YLuTa2O8 (space group C2, monoclinic) by MACE-MPA-0 (machine-learned potential) => lowest zone-center optical phonon frequency (negative if imaginary) 99.30 cm^-1